First-principles data

cubic NbCo2 [#227] by DFT (PBE) => density of states within about 0.4 eV of the Fermi energy 1.498 states/eV per atom